DFT results

| Formula | Space group | Method | Remark | Result |
|---|---|---|---|---|
| Al₃As₄BiGa₂InSb | Cm | DFT (PBEsol) | - | shear modulus (Hill average) 30.84 GPa; Young's modulus (Hill average) 78.56 GPa; highest zone-centre vibration of the computed cell 348.6 cm⁻¹; energy of mixing from InGa2Al3As4Sb2 and InGa2Al3As4Bi2 in the Cm structure 1.744 meV/atom; Poisson's ratio (Hill average) 0.274; longitudinal speed of sound in a polycrystal 4.386 km/s |
| HfMo2CN2 | I4mm | MACE-MPA-0 (machine-learned potential) | - | shear modulus (Hill average) 125.3 GPa; Young's modulus (Hill average) 334.1 GPa; elastic constant C11 506.9 GPa; elastic constant C12 318.6 GPa; elastic constant C13 199.6 GPa; elastic constant C33 556.4 GPa |
| Ag₄GeSe₆Si | Cm | PET-OMat-S (machine-learned potential) | - | shear modulus (Hill average) 12.97 GPa; Young's modulus (Hill average) 35.57 GPa; Poisson's ratio (Hill average) 0.371; longitudinal speed of sound in a polycrystal 3.442 km/s; transverse speed of sound in a polycrystal 1.560 km/s; elastic Debye temperature 176.5 K |
| O₄PdTe | C2/c | DFT (PBEsol) | - | shear modulus (Hill average) 19.91 GPa; Young's modulus (Hill average) 49.63 GPa; Poisson's ratio (Hill average) 0.246; longitudinal speed of sound in a polycrystal 3.400 km/s; transverse speed of sound in a polycrystal 1.973 km/s; elastic Debye temperature 258.0 K |
| LaScSe₂ | P4/mmm | PET-OMat-S (machine-learned potential) | - | shear modulus (Hill average) 21.65 GPa; Young's modulus (Hill average) 58.70 GPa; elastic constant C11 98.32 GPa; elastic constant C12 84.93 GPa; elastic constant C13 20.88 GPa; elastic constant C33 160.5 GPa |
| Ba₃SSe₂ | Immm | PET-OMAD-S (machine-learned potential) | - | shear modulus (Hill average) 21.50 GPa; Young's modulus (Hill average) 54.63 GPa; Poisson's ratio (Hill average) 0.270; longitudinal speed of sound in a polycrystal 3.743 km/s; transverse speed of sound in a polycrystal 2.100 km/s; elastic Debye temperature 214.4 K |
| Al₃AsP₂ | P3m1 | PET-OMAD-S (machine-learned potential) | - | shear modulus (Hill average) 40.10 GPa; Young's modulus (Hill average) 102.7 GPa; elastic constant C11 140.3 GPa; elastic constant C12 52.10 GPa; elastic constant C13 42.14 GPa; elastic constant C33 147.6 GPa |
| Ca₂MgNSb | P4/mmm | DFT-LDA | - | shear modulus (Hill average) 59.57 GPa; Young's modulus (Hill average) 140.8 GPa; elastic constant C11 154.4 GPa; elastic constant C12 18.33 GPa; elastic constant C13 42.91 GPa; elastic constant C33 149.3 GPa |
| VGa2F4 | I4/mmm | DFT (PBEsol) | - | shear modulus (Hill average) 31.62 GPa; Young's modulus (Hill average) 81.04 GPa; elastic constant C11 161.3 GPa; elastic constant C12 35.21 GPa; elastic constant C13 12.73 GPa; elastic constant C33 122.6 GPa |
| Br₆GeK₂Sn | R3 | r2SCAN meta-GGA | - | shear modulus (Hill average) 2.55 GPa; Young's modulus (Hill average) 6.66 GPa; elastic constant C11 10.58 GPa; elastic constant C12 5.99 GPa; elastic constant C13 4.17 GPa; elastic constant C33 5.79 GPa |
| ZnCuGaAl | Cmme | PET-OMat-S (machine-learned potential) | doubtful: it relaxed to a cell whose proportions differ from the given one's by over 8% | shear modulus (Hill average) 22.26 GPa; Young's modulus (Hill average) 60.62 GPa; Poisson's ratio (Hill average) 0.361; longitudinal speed of sound in a polycrystal 4.060 km/s; transverse speed of sound in a polycrystal 1.891 km/s; elastic Debye temperature 256.8 K |
| Hg5S4Te | I-4 | Stillinger-Weber (force field) | - | shear modulus (Hill average) 21.58 GPa; Young's modulus (Hill average) 58.03 GPa; elastic constant C11 87.41 GPa; elastic constant C12 47.77 GPa; elastic constant C13 51.51 GPa; elastic constant C33 83.82 GPa |
| As₃Be₄PRa₂ | Amm2 | DFT (PBEsol) | - | shear modulus (Hill average) 45.97 GPa; Young's modulus (Hill average) 111.5 GPa; highest zone-centre vibration of the computed cell 526.0 cm⁻¹; energy of mixing from RaBe2P2 and RaBe2As2 in the I4/mmm structure 1.839 meV/atom; Poisson's ratio (Hill average) 0.212; longitudinal speed of sound in a polycrystal 4.455 km/s |
| CsI₆ScSr | P312 | PET-OMAD-S (machine-learned potential) | - | shear modulus (Hill average) 2.23 GPa; Young's modulus (Hill average) 6.18 GPa; elastic constant C11 13.75 GPa; elastic constant C12 9.37 GPa; elastic constant C13 5.09 GPa; elastic constant C33 15.09 GPa |
| ZrZn7 | Fm-3m | PET-MAD-S 1.6 (machine-learned potential) | - | shear modulus (Hill average) 17.41 GPa; Young's modulus (Hill average) 48.67 GPa; elastic constant C11 85.94 GPa; elastic constant C12 75.87 GPa; elastic constant C44 37.24 GPa; Poisson's ratio (Hill average) 0.398 |
| Er3Sb2Te | P-3m1 | PET-OMat-S (machine-learned potential) | - | shear modulus (Hill average) 32.73 GPa; Young's modulus (Hill average) 82.97 GPa; elastic constant C11 102.7 GPa; elastic constant C12 30.99 GPa; elastic constant C13 45.99 GPa; elastic constant C33 84.09 GPa |